Simulation summary

| formula | space group | theory | remark | result |
|---|---|---|---|---|
| CrRhV4 | No. 65 | DFT (r2SCAN) | - | elastic constant (C44) 90.0 GPa; elastic constant (C55) 119 GPa; elastic constant (C66) 92.7 GPa |
| FrPuScSe5 | No. 63 | r2SCAN+rVV10 | - | net magnetic moment 0.00 μB/atom |
| C18H30Ag6N4O18S2 | No. 2 | r2SCAN+rVV10 shifted to the HSE06 gap | - | refractive index at long wavelengths 1.79; electronic permittivity 3.21; refractive index at 589 nm 1.84; birefringence at long wavelengths 0.159; birefringence at 589 nm 0.187; Abbe number 22 |
| RbAgCmTe3 | Cmcm | r2SCAN+rVV10 | - | states at the Fermi level 0.55 per eV per atom |
| Li2Mo3S4 | No. 1 | DFT (r2SCAN) | - | nearest neighbours (Li–S) 2.38 Å; nearest neighbours (Mo–S) 2.47 Å |
| Sc4RhAl | F-43m | DFT (r2SCAN) | - | states at the Fermi level 0.76 per eV per atom |
| C16H10ClCuN5O | No. 2 | hybrid DFT (HSE06) | - | computed band gap 2.30 eV |
| Rb3ScF6 | Fm-3m | DFT (r2SCAN) | - | mean electron effective mass 0.54 m_e |
| Li2Na2O4Pd | No. 12 | DFT (r2SCAN) | - | electron density of states mass 3.8 m_e; effective density of conduction states at 300 K 1.9e+20 per cm³; distance to the next conduction band 0.91 eV; hole mass 2.6 m_e; hole density of states mass 4.6 m_e; effective density of valence states at 300 K 2.4e+20 per cm³ |
| MnSi2Ti2 | No. 127 | DFT (r2SCAN) | metallic, and in good metals electrons carry most of the heat | bulk over shear modulus 1.36; longitudinal sound speed 7.52 km/s; transverse sound speed 4.58 km/s; mean sound speed 5.06 km/s; Debye temperature 618 K; minimum lattice thermal conductivity 1.6 W/(m K) |
| Nd2Re3Si5 | P4/mnc | DFT (r2SCAN) | - | interband ε2 (0.5 eV) 35; interband ε2 (0.75 eV) 31; interband ε2 (1 eV) 29; interband ε2 (1.25 eV) 22; interband ε2 (1.5 eV) 18; interband ε2 (2 eV) 15 |
| Au6GaIn2 | No. 164 | DFT (r2SCAN) | - | mean Bader basin volume (Au) 22.9 Å³; mean Bader basin volume (In) 19.2 Å³; mean Bader basin volume (Ga) 14.7 Å³ |
| Ni4ScZn8 | No. 139 | DFT (r2SCAN) | - | reflectance (450 nm) 56 %; reflectance (550 nm) 55 %; reflectance (633 nm) 52 %; reflectance (650 nm) 52 % |
| Co2K3O4 | No. 15 | r2SCAN+U | - | formation energy -1.40 eV/atom |
| CsF4I | No. 140 | DFT (r2SCAN) | - | field gradient Vzz (Cs) 2.77 ×10²¹ V/m²; field gradient's asymmetry (Cs) 0.00; quadrupole coupling size (Cs) 0.229 MHz; highest NQR line (Cs) 0.049 MHz; field gradient Vzz (I) -224 ×10²¹ V/m²; field gradient's asymmetry (I) 0.00 |
| TbTe3 | No. 63 | r2SCAN+rVV10 | - | states at Fermi level with spin-orbit coupling 0.25 per eV per atom |
| Ge6MgMn6 | No. 71 | DFT (r2SCAN) | - | nearest neighbours (Mn–Ge) 2.52 Å; nearest neighbours (Ge–Ge) 2.61 Å; nearest neighbours (Mg–Ge) 2.74 Å |
| Cl6MgRb4 | No. 167 | r2SCAN+rVV10 | - | electrons per atom (filled shells, Rb 4p) 6.0; band centre from the valence band top (filled shells, Rb 4p) -8.34 eV; electrons per atom (filled shells, Cl 3p) 5.8; band centre from the valence band top (filled shells, Cl 3p) -0.78 eV |
| Cl8Na2NpSr | No. 10 | r2SCAN+rVV10 shifted to the HSE06 gap | - | refractive index at long wavelengths 1.70; electronic permittivity 2.90; refractive index at 589 nm 1.74; birefringence at long wavelengths 0.038; birefringence at 589 nm 0.040; Abbe number 25 |
| LaBiO2S | P3m1 | DFT (r2SCAN) | - | electrons per atom (filled shells, Bi 6p) 1.5; band centre from the valence band top (filled shells, Bi 6p) -3.48 eV; electrons per atom (filled shells, O 2p) 4.9; band centre from the valence band top (filled shells, O 2p) -2.35 eV; electrons per atom (filled shells, S 3p) 4.8; band centre from the valence band top (filled shells, S 3p) -1.17 eV |
| NbPd8 | I4/mmm | DFT (r2SCAN) | - | absorption of a small sphere in water (400 to 700 nm) 9.6 μm²/μm³; absorption of a small sphere in water (700 to 1350 nm) 3.6 μm²/μm³ |
| Ba2PdSn | R3m | r2SCAN+rVV10 | - | net magnetic moment 0.09 μB/atom |
| C4H2N3S2 | No. 2 | r2SCAN+rVV10 | - | hole mass (at 7° from the normal to the bc plane) 1.8 m_e; hole mass (at 13° from the normal to the ac plane) 4.7 m_e; hole mass (at 13° from c) 9.2 m_e |
| Sc2FeGa3 | P63/mmc | DFT (r2SCAN) | - | electrons per atom (filled shells, Ga 4p) 2.5; band centre from the Fermi level (filled shells, Ga 4p) -3.43 eV |
| Tl3MoO3F3 | R3 | DFT (r2SCAN) | - | distance to the next valence band 0.43 eV |
| N2OTaY | No. 62 | DFT (r2SCAN) | - | energy above hull 51 meV/atom; cohesive energy 7.10 eV/atom; density 8.51 g/cm³; formation energy with spin-orbit coupling -2.195 eV/atom |
| Ag3TeSe | R32 | DFT (r2SCAN) | - | states at Fermi level with spin-orbit coupling 0.17 per eV per atom |
| Al2Bi3K3 | No. 63 | r2SCAN+rVV10 | - | energy above hull 0.0 meV/atom; cohesive energy 2.63 eV/atom; density 4.63 g/cm³; formation energy with spin-orbit coupling -0.370 eV/atom |
| Co2NbV | No. 123 | DFT (r2SCAN) | - | quadrupole coupling size (V) 0.213 MHz; highest NQR line (V) 0.046 MHz; field gradient Vzz (Co) -0.15 ×10²¹ V/m²; field gradient's asymmetry (Co) 0.00; quadrupole coupling size (Co) 1.53 MHz; highest NQR line (Co) 0.329 MHz |
| La4O20Ru2Sr6Zn3 | No. 1 | r2SCAN shifted to the HSE06 gap | - | computed onset above band gap 0.55 eV; onset of direct absorption at 10 per μm 2.96 eV; direct absorption at 589 nm 0.037 per μm; efficiency of an ideal solar cell 0.5 μm thick by direct absorption 10.7 % |
| CoSb3Sm | No. 57 | DFT (r2SCAN) | - | nearest neighbours (Co–Sb) 2.56 Å; nearest neighbours (Sb–Sb) 3.00 Å; nearest neighbours (Sm–Sb) 3.19 Å |
| Rb2UBrCl6 | P1 | r2SCAN+U | - | electrons per atom (filled shells, Rb 4p) 6.0; band centre from the valence band top (filled shells, Rb 4p) -9.96 eV; electrons per atom (filled shells, U 6d) 2.5; electrons per atom (filled shells, U 5f) 2.6; band centre from the valence band top (filled shells, U 5f) -2.42 eV; electrons per atom (filled shells, Br 4p) 5.8 |